First-principles data

With DFT (PBEsol), we obtain for LaSeCl (space group F-43m, #216) a compression modulus of 59 GPa.

With DFT (PBEsol), we obtain for InGa4Al2As7 (space group R3m, #160) a calculated direct band gap of 0.272 eV.

Calculations on Ba4Cu2Sb3P (space group Cm) with PET-MAD-S 1.6 (machine-learned potential) yield a softest optical mode frequency at q = 0 (negative if unstable) of 55.57 cm⁻¹.

With DFT (r2SCAN), we obtain for HfRuIrAl (space group F-43m, #216) (uniaxially strained by -1% along [111]) an atomic volume of 15.1 A^3/atom.